First-principles data

With HSE06, we obtain for the (Vac_Ga + Si_Ga) complex in wurtzite gallium nitride (charge +1, spin 3/2, about C1 symmetry, nucleus: Ga with 4 N at 1.93 to 1.94 Å, 1.93 Å from the atom with the most spin) (remark: a state with opposed spins is lower; the ground state is unsure; the isotropic part lacks core polarization) a principal ⁶⁹Ga hyperfine value (smallest in size) of -35.0 MHz, a principal ⁶⁹Ga hyperfine value (middle in size) of -35.2 MHz and a principal ⁶⁹Ga hyperfine value (largest in size) of -36.3 MHz.